Computed values

Compound & Space group & Case & Functional & Result \\
\hline
cubic FeRh2Cd & Fm-3m, cubic & - & r2SCAN & shear modulus G 69 GPa; Young's modulus E 184 GPa \\
triclinic Sr2WO5 & P1, triclinic & - & HSE06 & ΔE_f -2.67 eV per atom \\
Heusler Co2MnGa & Fm-3m & u: 3.0, double counting: fixed, bands: r2scan, kelvin: 600 & r2SCAN+DMFT at 600 K with U = 3 eV and a fixed double counting & share of the density of states projected onto magnetic ions at the poorer gap edge in dynamical mean-field theory (0 if there is no gap or a wide band sets it) 0.00 % \\
monoclinic Mn5O8 & C2/m, monoclinic & - & r2SCANh & magnetization M 0.00 μB per atom \\
tetragonal Fe2Ni9Cu & P4/mmm, tetragonal & - & r2SCAN & largest atomic magnetic moment 3.15 μ_B; μ_0M_s 1.11 T; abs(P(E_F)) 55 %; magnetic energy difference ΔE = E_other − E_FM (lowest-energy other order) 13 meV per magnetic atom \\
ZrGeO4 & I41/a & - & r2SCAN, quasi-harmonic to first order & α_c (300 K, r²SCAN) 7.4 10⁻⁶/K \\
rhombohedral HfFe3Co8Ga4 & R-3m, rhombohedral & - & r2SCAN & largest atomic magnetic moment 2.98 μ_B; μ_0M_s 1.01 T; abs(P(E_F)) 28 %; magnetic energy difference ΔE = E_other − E_FM (lowest-energy other order) 12 meV per magnetic atom \\
cubic NbCoSn(110) surface & F-43m, cubic & spin polarisation off & r2SCAN & work function φ 4.41 eV \\
hexagonal Sr(SH)I & P63mc, hexagonal & - & r2SCAN+rVV10 & calculated E_gap 4.22 eV \\
Zn2Si2As3P & C2 & - & r2SCAN & calculated E_gap 1.43 eV \\
Cu2Cd3P10 & R3m & - & r2SCAN & ΔE_f -0.19 eV per atom \\
hexagonal Sc5Ge3 & P63/mcm, hexagonal & - & r2SCAN & shear modulus G 73 GPa; Young's modulus E 172 GPa \\
LaNiGe3 & Cmmm & (111) surface, no spin & r2SCAN & work function φ 3.54 eV \\
tetragonal RbPrMn4P4 & P4/mmm, tetragonal & - & r2SCAN & shear modulus G 29 GPa; Young's modulus E 72 GPa \\
trigonal Sr2(CN2)F2 & P-3m1, trigonal & - & diffusion Monte Carlo on cohesion (with LDA's fixed nodes) & diffusion Monte Carlo cohesive energy 5.56 eV per atom \\
trigonal ScRh3Al2(10-13) surface & P-3m1, trigonal & - & r2SCAN & surface energy 2.09 J m-2 \\